formula & space group & theory & result & experiment \\
\hline
Na3AuTe & P4/nmm, tetragonal & r²SCAN+rVV10 & density 4.80 g cm⁻³; energy relative to competing phases 71 meV atom⁻¹; energy of cohesion 2.65 eV per atom; DOS at E$_F$ 0.02 per eV per atom & - \\
trigonal SrNF & P$\bar{3}$m1 & rev-vdW-DF2 & density 3.91 g cm⁻³ & - \\
orthorhombic UO$_2$Cl$_2$ & Pnma & DFT-r2SCAN & density 5.25 g cm⁻³; energy relative to competing phases -80 meV atom⁻¹; energy of cohesion 5.37 eV per atom & density 5.43 g/cm³ \\
LiTcO4 & Cmcm & DFT-r2SCAN & density 3.58 g cm⁻³; energy relative to competing phases 6 meV atom⁻¹; energy of cohesion 4.99 eV per atom & - \\
hexagonal GeSe & - & rev-vdW-DF2 & density 5.27 g cm⁻³; energy relative to competing phases 22 meV atom⁻¹ & GeSe (orthorhombic, Pnma): density 5.6 g/cm³ (298 K) \\
orthorhombic SbOBr & Pnma & r²SCAN+rVV10 & density 5.12 g cm⁻³; energy relative to competing phases 1 meV atom⁻¹; energy of cohesion 3.50 eV per atom & - \\
trigonal Y$_2$Cu$_2$SnSi & P3m1 & DFT-r2SCAN & density 6.29 g cm⁻³; energy of cohesion 4.65 eV per atom; DOS at E$_F$ 0.135 per eV per atom & - \\
NiO & Fm-3m & r²SCAN+U & density 6.78 g cm⁻³; energy relative to competing phases -153 meV atom⁻¹ & density 6.67 g/cm³ (slightly nickel-deficient) \\